{"formula": "wurtzite gallium mononitride", "case": "Ga-site Au, charge 0, spin 1, about Cs symmetry, nucleus: Ga with 4 N at 1.93 to 1.95 Å, 3.34 Å from the atom with the most spin", "xc": "DFT-HSE06", "remark": "the ground state is unsure; the isotropic part lacks core polarization", "gallium-69 contact hyperfine constant [MHz]": -22.4, "Ga-69 dipolar hyperfine constant A_dip (A∥ = A_iso + 2A_dip) [MHz]": 0.88}
{"formula": "β-gallium sesquioxide", "sg": "No. 12", "case": "Ga-site Os, charge +2, spin 3/2, on the Ga site with 6 O at a mean 2.00 Å, about Cs symmetry, nucleus: Ga with 4 O at 1.81 to 1.90 Å, 3.41 Å from the atom with the most spin, mean of 2 alike", "xc": "PBEsol on HSE06 geometries", "remark": "the isotropic part lacks core polarization", "gallium-69 contact hyperfine constant [MHz]": 17.8, "Ga-69 dipolar hyperfine constant A_dip (A∥ = A_iso + 2A_dip) [MHz]": 1.76}